Calculated properties

[r²SCAN] Na3CuTa3NbO12 [R3, no. 146], (10-14) facet (remark: may be polar): surface energy = 1.0 J/m²
[r2SCAN+rVV10] PtOsP8F24 [R3m, no. 160], (12-32) facet: surface energy = 0.1 J/m²
[r2SCAN+rVV10] MgMoO4 [P-1, no. 2], (010) facet: surface energy = 0.7 J/m²
[r²SCAN] Co3BeAl2 [P4/mmm, no. 123], (101) facet, without spin polarization: surface energy = 3.0 J/m²
[r²SCAN] ZrTi8O6 [P2/m], (101) surface: surface energy = 1.7 J/m²
[PBEsol] ScTiTaOs4Al [P4/mmm], (100) surface: surface energy = 2.9 J/m²
[PBEsol] Y3Ni2RhSb3 [Imm2, no. 44], (130) facet, without spin polarization: surface energy = 1.3 J/m²
[r²SCAN] In5Al7S18 [P1, no. 1], (110) facet: surface energy = 0.5 J/m²
[r2SCAN+U+rVV10] Cu2Ti5O12 [P2_1/c, no. 14], (100) facet: surface energy = 0.8 J/m²
[r2SCAN+rVV10] Cs3CaSn2Br9 [Ima2, no. 46], (100) facet: surface energy = 0.2 J/m²
[r²SCAN] BaNb2WO6 [P-62m, no. 189], (0001) facet (remark: may be polar): surface energy = 1.3 J/m²
[r²SCAN] Co2WAl [Fm-3m], (331) surface: surface energy = 2.7 J/m²
[r2SCAN+rVV10] TlInTeO6 [Cmmm], (112) surface: surface energy = 1.3 J/m²
[r²SCAN] karrooite (MgTi2O5) [Cmcm, no. 63], (110) facet: surface energy = 0.9 J/m²
[r²SCAN] Y2Pt2O7 [Fd-3m], (211) surface (remark: may be polar): surface energy = 2.2 J/m²
[r²SCAN] Pr4MgNi [F-43m, no. 216], (211) facet, without spin polarization: surface energy = 0.9 J/m²